According to LC-ωPBE-D3(BJ)/SMD//B3LYP-D4, Si–N scission by HF$_2$⁻(aq) at Si(NH$_2$)$_2$-NH in cyclo-Si(NH$_2$)$_2$NH(SiH$_2$NH)$_2$ (Si3N4 cluster model) (3 additional explicit H₂O, etchant at 1 mol L⁻¹, associative reaction path) (remark: this method missed its lab check) has a Gibbs energy of the reactant complex relative to the separated reactants (25 °C) of 17.4 kJ/mol, a Gibbs energy of the first transition state relative to the separated reactants (Si-F forms, 25 °C) of 34.2 kJ/mol, a Gibbs energy of the first intermediate relative to the separated reactants (adduct, 25 °C) of 4.8 kJ/mol, a Gibbs energy of the second intermediate relative to the separated reactants (adduct, 25 °C) of 45.2 kJ/mol, a Gibbs energy of the third intermediate relative to the separated reactants (adduct, 25 °C) of 18.7 kJ/mol and a Gibbs energy of the fourth transition state relative to the separated reactants (Si-N breaks, 25 °C) of 26.9 kJ/mol.
At the PBE0-D3(BJ)//ωB97X-D3(BJ) level, the gas-phase dissociative ionization e⁻ + NEtMe2 → NEtMe⁺ (rearranged) + CH3 + 2 e⁻ (parent molecule: ethyldimethylamine) shows a thermochemical threshold energy at 0 K of 8.39 eV.
According to PBE0-D3(BJ)//ωB97X-D3(BJ), the gas-phase oxidative addition Rh(acac)(cod) + HCl → RhH(acac)(cod)Cl (acac: acetylacetonate, cod: 1,5-cyclooctadiene) (remark: the same calculation in ωB97M-V missed its lab check on activation energies) has an activation enthalpy at 298 K (from separated reactants, singlet path) of 48.9 kJ/mol.
At the DD-PBE0 on HSE06 geometries level, the $\mathrm{Zr_{Al}}$ defect in alpha-Al$_2$O$_3$ (#167) (charge -1, spin 1, about C3 symmetry, nucleus: Al with 6 O at 1.81 to 1.99 Å, 3.63 Å from the atom with the most spin, mean of 3 alike) shows a quadrupole coupling eQVzz/h of ²⁷Al of -4.48 MHz and a net spin on the atom (in its Voronoi cell) of 0.004 electrons.